Ga6N3P2As [C222]; PBEsol; energy of formation -0.30 eV per atom
Cu6 Ge1 Zn5 [P2/m, no. 10]; PBEsol; energy of formation -0.07 eV per atom
Sr3Mg2Au3Sn [Amm2]; N12 (remark: doubtful: it includes the strain energy of another functional's geometry); energy of formation -0.51 eV per atom
Cd1 K2 S4 Sn1 [I4̄2m, no. 121]; vdW-DF-cx (remark: doubtful: it includes the strain energy of another functional's geometry); energy of formation -0.96 eV per atom
Ba1 Ca2 Ge3 La3 Sn3 [C2, no. 5]; r2SCAN; energy of formation -0.77 eV per atom
Co1 Ni4 Pd3 Pt1 [Fmm2, no. 42]; HSE06 (remark: doubtful: it includes the strain energy of another functional's geometry); energy of formation -0.26 eV per atom
B1 C2 V6 [R3̄, no. 148]; r2SCAN; energy of formation -0.47 eV per atom
SiSe₂ (silicon diselenide) [P2₁/c, no. 14]; PET-OMat-S+D3(BJ) (machine-learned potential); energy of formation -0.39 eV per atom [experiment: SiSe2 (phase not stated): formation enthalpy -177.6 kJ/mol (single crystal, 298.15 K, fluorine combustion calorimetry)]
Mg5 Pd1 Rh4 [P4/mmm, no. 123]; PET-OMAD-S (machine-learned potential); energy of formation -0.47 eV per atom
Pd2AuCu2 [Cmcm]; rVV10 (remark: doubtful: it includes the strain energy of another functional's geometry); energy of formation -0.09 eV per atom
Ti3 W4 [R3̄m, no. 166]; r2SCAN; energy of formation -0.01 eV per atom
Cs4Au2AsP [Amm2]; r2SCAN; energy of formation -0.60 eV per atom